CeTeI [Pmmn, no. 59] by r²SCAN+rVV10 → formation enthalpy -1.65 eV atom⁻¹
TlHg2PaCl6 [Fm-3m, no. 225] by r²SCAN+rVV10 → formation enthalpy -1.46 eV atom⁻¹
Sc12Ni5Al [Immm, no. 71] by DFT (r2SCAN) → formation enthalpy -0.35 eV atom⁻¹
CaCuO2 [Cmmm, no. 65] by DFT (r2SCAN) → formation enthalpy -1.91 eV atom⁻¹
CuReO3F2 [P2_1/m, no. 11] by DFT (r2SCAN) → formation enthalpy -1.76 eV atom⁻¹
Tl3CeF7 [Cm, no. 8] by DFT (r2SCAN) → formation enthalpy -2.88 eV atom⁻¹
NH4AgCl3 [P-4m2, no. 115] by DFT (r2SCAN) → formation enthalpy -0.65 eV atom⁻¹
Mg3Co2Si [Fd-3m, no. 227] by DFT (r2SCAN) → formation enthalpy -0.17 eV atom⁻¹
CsTl2Mn3Cl9 [R-3m, no. 166] by r²SCAN+U+rVV10 → formation enthalpy -1.63 eV atom⁻¹
CaHPO3·H2O [P2_1/c, no. 14] by r²SCAN+rVV10 → formation enthalpy -2.03 eV atom⁻¹
K2Ac2Hf3O10 [I4/mmm, no. 139] by DFT (r2SCAN) → formation enthalpy -3.45 eV atom⁻¹
C24H16Cu2FeI4N8 [P-1, no. 2] by r²SCAN+rVV10 → formation enthalpy 0.10 eV atom⁻¹